A C atom (in C4F5; bonded to 2 C and F; C-C 1.35 to 1.43 Å, C-F 1.36 Å) of reacted hexafluorobutadiene (split into C4F5 (on N) and F (on Si)) on amorphous Si3N4 surface with 4.3 NH2 and 4.3 NH groups per nm² (at a coverage of 0.86/nm²) was studied in r2SCAN ΔSCF on r2SCAN+rVV10 geometries (remark: not checked against measurements; one small patch, and a learned potential made the glass; the surface is metastable, as it has a lower form; other products may be lower), where its core-level C 1s binding-energy shift (relative to C bonded to 2 C and F in gaseous C4F6) equals -3.63 eV, its initial-state part of the C 1s shift (relative to C bonded to 2 C and F in gaseous C4F6) equals -2.07 eV and its final-state (screening) part of the C 1s shift (relative to C bonded to 2 C and F in gaseous C4F6) equals -1.56 eV.

Within r2SCAN ΔSCF on r2SCAN+rVV10 geometries, a C atom (in a molecule with no bond to the surface; bonded to H and 2 C; one of 5 alike) of intact adsorbed benzaldehyde on amorphous SiO2 with 4.1 OH per nm² (coverage 0.69 per nm²) (remark: not checked against measurements; one small patch, and a learned potential made the glass; the surface is metastable, as it has a lower form; at best metastable, as a reacted form is lower) is found to have a core-level C 1s binding-energy shift (relative to C bonded to H and 2 C in gaseous benzaldehyde, 1.39 and 1.39 Å from its heavy neighbours) of -0.52 eV, an initial-state part of the C 1s shift (relative to C bonded to H and 2 C in gaseous benzaldehyde, 1.39 and 1.39 Å from its heavy neighbours) of 0.25 eV and a final-state (screening) part of the C 1s shift (relative to C bonded to H and 2 C in gaseous benzaldehyde, 1.39 and 1.39 Å from its heavy neighbours) of -0.77 eV.

Within RPBE ΔSCF on r2SCAN+rVV10 geometries, a C atom (in CH3; bonded to 3 H, and to 3 Mo of the surface; one of 2 alike) of reacted GaMe3 (split into CH3Ga (on Mo) and 2 × CH3 (on Mo)) on Mo(110) (clean surface) (at a coverage of 0.89/nm²) (remark: not checked against measurements; other products may be lower) is found to have a C 1s core-level shift relative to C bonded to 3 H and Ga in gas-phase GaMe3, with the work function of the adsorbate-free surface added of -0.93 eV.

A C atom (bonded to 2 H and 2 C) of intact adsorbed 3-hexyne on Ru(0001) (clean surface) (at a coverage of 0.99/nm²) was studied in PBEsol ΔSCF on r2SCAN+rVV10 geometries (remark: not checked against measurements), where its core-level C 1s binding-energy shift (relative to C bonded to 2 H and 2 C in gaseous hexyne, after adding the adsorbate-free surface's work function) equals -1.48 eV.